Simulation summary

At the r²SCAN+U level, the (01-12) facet of NiTiF6 [#148] shows a surface energy of 0.43 J/m2.
According to r²SCAN+rVV10, the (210) surface of ScNi2Al [Fm-3m] (no spin) has a surface energy of 2.22 J/m2.
At the r²SCAN level, the (110) surface of Pt3Si2 [Cmcm] shows a surface energy of 1.22 J/m2.
According to r²SCAN, the (210) facet of Ti3Mn [#225] (remark: perhaps lowered by a distortion) has a surface energy of 2.07 J/m2.
According to r²SCAN, the (130) surface of K4NaTa5O15 [Pmm2] has a surface energy of 1.14 J/m2.
At the r²SCAN level, the (010) facet of ZrFeCo [#74] shows a surface energy of 2.52 J/m2.
At the r²SCAN+rVV10 level, the (102) surface of chalcopyrite CuInS2 [I-42d] shows a surface energy of 0.71 J/m2.
According to r²SCAN, the (001) facet of Ca3PtZn2 [#62] has a surface energy of 0.66 J/m2.
According to r²SCAN, the (010) facet of double perovskite Sr2YTaO6 has a surface energy of 1.28 J/m2.
According to r²SCAN, the (331) surface of ScNi4Sn [F-43m] (no spin) has a surface energy of 1.82 J/m2.
According to r²SCAN, the (113) surface of Y2Ni4GaSi3 [P-4m2] (no spin) has a surface energy of 1.76 J/m2.
At the r²SCAN level, the (105) facet of La3As2Se [#71] shows a surface energy of 0.78 J/m2.
According to r²SCAN, the (10-14) facet of Pd3Se2 [#155] has a surface energy of 0.69 J/m2.
At the r²SCAN level, the (001) facet of Hf2Ti2C3 [#12] shows a surface energy of 2.27 J/m2.
According to r²SCAN, the (11-23) facet of Ta2Fe3Ge [#194] has a surface energy of 2.76 J/m2.
At the r²SCAN level, the (211) facet of Ho3TlN [#221] shows a surface energy of 1.45 J/m2.
At the r²SCAN+rVV10 level, the (112) surface of Zn2TeSe [P-4m2] shows a surface energy of 0.46 J/m2.
At the r²SCAN level, the (13-41) facet of Sr6Nb7O21 [#148] shows a surface energy of 1.34 J/m2.
According to r²SCAN, the (101) facet of Hf2Ga [#140] has a surface energy of 1.99 J/m2.
According to r²SCAN, the (001) facet of Sc2GaSn3 [#38] has a surface energy of 0.73 J/m2.
At the r²SCAN level, the (001) facet of Hf2ZrGaN [#63] shows a surface energy of 2.12 J/m2.
According to r²SCAN, the (221) surface of Sc2ZnGe2 [P4/mbm] has a surface energy of 1.26 J/m2.
According to r²SCAN+rVV10, the (10-1) facet of ordered ZrSe1.5S0.5 [#6] has a surface energy of 0.59 J/m2.
According to r²SCAN, the (100) surface of half-Heusler ScAuSn [F-43m] has a surface energy of 1.34 J/m2.